r2SCAN gives half-Heusler TiCoSb a shear modulus of elasticity of 85 GPa and a Young's modulus of elasticity of 215 GPa. Experimentally, it has a Young's modulus of 196 GPa (half-Heusler, polycrystal, spark plasma sintered, PEM).
r2SCAN gives Ti3Sb [Pm-3n] an enthalpy of formation of -0.44 eV atom⁻¹.
r2SCAN gives rhombohedral Ca1 Mg3 Te4 [R-3m, No. 166] a calculated density of 4.65 g/cm3, an energy above the convex hull of competing phases of 60 meV atom⁻¹ and a cohesive energy of 3.25 eV atom⁻¹.
r²SCANh predicts that triclinic In8 O21 Rb5 Sc5 [P1, No. 1] has an enthalpy of formation of -2.36 eV atom⁻¹.
r2SCAN gives tetragonal Al5 Ir3 Os1 [I4mm, No. 107] (remark: the magnetic order is undecided) a magnetic moment per atom of 0.00 Bohr magnetons per atom.
PBEsol predicts that orthorhombic Bi3 C4 Ti7 [Immm, No. 71] (remark: the magnetic order is undecided) has a maximum on-site magnetic moment of 0.13 Bohr magnetons, a saturation magnetization of 0.02 T, an absolute DOS spin polarization at EF of 7 % and a FM stabilisation energy against the most favourable competing order of 2 meV per magnetic atom.
PBEsol gives monoclinic C4 Hf2 O3 Zr4 [P21/m, No. 11] a magnetic moment per atom of 0.00 Bohr magnetons per atom.
HSE06 predicts that tetragonal Ca2 Pb1 Sn1 Te4 [P4/mmm, No. 123] has a computed Eg of 0.58 eV.
HSE06 predicts that monoclinic Bi1 Na1 Ni1 O6 Te1 [Pc, No. 7] has a computed direct gap Eg^dir of 3.98 eV, a calculated density of 7.17 g/cm3 and an energy above the convex hull of competing phases of 47 meV atom⁻¹.
r2SCAN predicts that a (011)-oriented surface of triclinic Cd5 Cu1 Mg17 S24 Tl1 [P1, No. 1] has a surface formation energy of 0.61 J m-2.
HSE06 gives pyrochlore Sc2Ge2O7 a HSE06 bulk modulus of 237 GPa, a HSE06 shear modulus G of 136 GPa and an elastic modulus E at the HSE06 level of 343 GPa.
r2SCAN predicts that Na2BaTe2 [P-3m1] has a magnetic moment per atom of 0.00 Bohr magnetons per atom.